Calculated properties

formula, symmetry, case, functional, remark, result
Al₆Pd₅Ni, Immm, using the Fe₆Pd₅Ni cell parameters, PBEsol, -, density of states within about 0.4 eV of the Fermi energy 0.364 states/eV per atom
Nb3Cr, P63/mmc, -, PBEsol, -, density of states within about 0.4 eV of the Fermi energy 0.887 states/eV per atom; arithmetic mean of the Voigt and Reuss shear moduli 62.18 GPa; isotropic Young's modulus in the Voigt–Reuss–Hill (VRH) scheme 168.5 GPa; relative total energy (C2/m phase taken as zero) 70.44 meV atom⁻¹; Poisson's ratio νH in the Hill approximation 0.355; polycrystalline longitudinal elastic wave velocity vl 5.766 km s⁻¹
CaCu₂O₃, Pmmn, "+3% strain along the [100] axis, no transverse cell relaxation", LDA, -, density of states within about 0.4 eV of the Fermi energy 0.300 states/eV per atom
Ti₁₀Mn₈FeMo, I4/mmm, -, EV93, -, density of states within about 0.4 eV of the Fermi energy 1.296 states/eV per atom
MgPd₄Zn₂Ga, Amm2, -, r2SCAN, -, density of states within about 0.4 eV of the Fermi energy 0.292 states/eV per atom; ΔE vs. P4/mmm order 4.086 meV atom⁻¹
C₈H₇Cl₄N₂O₂, P2₁/m, under an applied pressure of 4.5 GPa, r2SCAN+rVV10, -, density of states within about 0.4 eV of the Fermi energy 0.034 states/eV per atom
MnAl₆, Cmcm, uniaxial strain ε = -1.6% along [010], HSE06, -, density of states within about 0.4 eV of the Fermi energy 0.208 states/eV per atom; strain energy Es 2.355 meV atom⁻¹; uniaxial stress σ (positive in tension) -3.172 GPa
W₂Pb₂S₅Se₃, P3m1, -, r2SCAN+rVV10, -, density of states within about 0.4 eV of the Fermi energy 0.404 states/eV per atom
ZrVN₂, P3m1, -1% (0001) biaxial strain, r2SCAN, -, "density of states within about 0.4 eV of the Fermi energy 0.587 states/eV per atom; strain energy Es 3.308 meV atom⁻¹; average in-plane normal stress (+ tensile, − compressive) -4.331 GPa"
Sc₄AsTeSe₃, P1, ordered P1 structure, r2SCAN+SOC, -, density of states within about 0.4 eV of the Fermi energy 0.352 states/eV per atom
SnTi₃Se₆Te₂, P3m1, under an applied pressure of 4.5 GPa, mBEEF, -, density of states within about 0.4 eV of the Fermi energy 0.417 states/eV per atom
Ga₃B₄N₄P₃, R3m, under an applied pressure of 4.5 GPa, r2SCAN+rVV10, -, density of states within about 0.4 eV of the Fermi energy 0.092 states/eV per atom
TaWB, P4/mbm, -, BLYP, -, density of states within about 0.4 eV of the Fermi energy 0.436 states/eV per atom
NbW₃Ni₄Ge₄, Pm, +0.75% (001) biaxial strain, HSE06, -, "density of states within about 0.4 eV of the Fermi energy 0.296 states/eV per atom; strain energy Es 1.581 meV atom⁻¹; average in-plane normal stress (+ tensile, − compressive) 2.486 GPa"
Mg₄NiRhCo₂Sb₄, I222, -, r2SCAN, -, density of states within about 0.4 eV of the Fermi energy 0.419 states/eV per atom; spin polarization near EF -9.24 %; highest spin magnetic moment among all atomic sites 1.212 μ_B
SbTeSe4, P2/m, -, OFR2, -, density of states within about 0.4 eV of the Fermi energy 0.361 states/eV per atom
MnV₅B₈, C2, -0.5% (100) biaxial strain, PBEsol, -, "density of states within about 0.4 eV of the Fermi energy 0.482 states/eV per atom; spin polarization near EF 6.81 %; highest spin magnetic moment among all atomic sites 0.678 μ_B; strain energy Es 0.860 meV atom⁻¹; average in-plane normal stress (+ tensile, − compressive) -3.469 GPa"
Y3PS2, C2/c, -, PBEsol, -, density of states within about 0.4 eV of the Fermi energy 0.354 states/eV per atom; ΔE vs. Immm order 0.098 meV atom⁻¹
VPt2Al4, R-3m, -, PBEsol+SOC, not the ground state, density of states within about 0.4 eV of the Fermi energy 0.498 states/eV per atom; highest spin magnetic moment among all atomic sites 1.964 μ_B; maximum magnitude of the site-projected orbital moment 0.016 μ_B
NbNi2Al8, Immm, "+4.5% biaxial strain in the (100) plane, other dimensions held", optB88-vdW, "doubtful: the average over energy may be far from the value at the Fermi level itself, and can even change the other way", density of states within about 0.4 eV of the Fermi energy 0.334 states/eV per atom
Si₆C₅Sn, P3m1, -, HSEsol, -, density of states within about 0.4 eV of the Fermi energy 0.177 states/eV per atom
Rh₂₁PdPt₂, Immm, -, r2SCAN, -, density of states within about 0.4 eV of the Fermi energy 1.431 states/eV per atom
MnNi10, C2/m, +3.6% uniaxial strain along [010], r2SCAN, -, density of states within about 0.4 eV of the Fermi energy 0.987 states/eV per atom; spin polarization near EF -67.41 %; highest spin magnetic moment among all atomic sites 3.532 μ_B
CoNiAlSi2, Pm, -, EV93, -, density of states within about 0.4 eV of the Fermi energy 0.237 states/eV per atom
ZrFe₆Ge₄Si₂, P6/mmm, -, HSE12s, doubtful: this method may have relaxed the cell to another structure than the given one, density of states within about 0.4 eV of the Fermi energy 0.248 states/eV per atom; highest spin magnetic moment among all atomic sites 3.252 μ_B
CoAu₂SnIn, P3m1, spin-restricted, r2SCAN, -, density of states within about 0.4 eV of the Fermi energy 0.701 states/eV per atom
C4N5Se3, P-1, "+2% biaxial strain in the (001) plane, other dimensions held", r2SCAN+rVV10, "doubtful: the average over energy may be far from the value at the Fermi level itself, and can even change the other way", density of states within about 0.4 eV of the Fermi energy 0.190 states/eV per atom
Ba₆Zn₂HgIn₃, Immm, [010]–[100] shear strain: +2.25%, PBEsol, -, density of states within about 0.4 eV of the Fermi energy 0.722 states/eV per atom; strain energy Es 1.226 meV atom⁻¹; σ_shear 0.497 GPa
Ba₂InTe₄, P2₁/m, -, WC, -, density of states within about 0.4 eV of the Fermi energy 0.093 states/eV per atom
Mn₂RuGa, P4/mmm, -, TM, -, density of states within about 0.4 eV of the Fermi energy 0.628 states/eV per atom; highest spin magnetic moment among all atomic sites 3.207 μ_B
Cu₂WSe₅, C2/m, -, optB88-vdW, -, density of states within about 0.4 eV of the Fermi energy 0.469 states/eV per atom
Nb4Pd3PtSi8, I-42m, -, PBEsol, -, density of states within about 0.4 eV of the Fermi energy 0.507 states/eV per atom